{"formula": "In2BiSbS4", "sg": "P2/m", "xc": "PET-OMAD-S (machine-learned potential)", "formation enthalpy [eV atom⁻¹]": -0.34}